{"formula": "AuAgCl6", "sg": "#148", "case": "(0001) plane strained biaxially by -1%", "xc": "HSE06", "remark": "without LO-TO splitting", "highest zone-center phonon frequency [cm-1]": 330}
{"formula": "Ta2VRh", "sg": "#123", "xc": "AM05", "volume [Å³/atom]": 15.4}
{"formula": "TlKCl2", "sg": "#166", "xc": "vdW-DF3-opt2", "volume [Å³/atom]": 31.3}
{"formula": "Y2Ga2AlN5", "sg": "R-3m", "case": "on the lattice of Y2Sc2AlN5", "xc": "GW (G0W0@r²SCAN)", "theoretical band gap [eV]": 1.69}